Task: estimate the LDA result for orthorhombic PtNi₃S₄ (space group Fmmm).
Answer: theoretical VBM–CBM gap 0.00 eV

Q: What does LDA give for KPbP (space group P63mc)?
A: The theoretical VBM–CBM gap is 0.47 eV.

Q: What does HISS+SOC give for hexagonal Ga₂Au₂Sb (space group P6₃/mmc)?
A: The theoretical VBM–CBM gap is 0.00 eV.

Q: What does HSE06 give for orthorhombic TiHf₂N₂O₃ (space group Amm2)?
A: The theoretical VBM–CBM gap is 3.23 eV.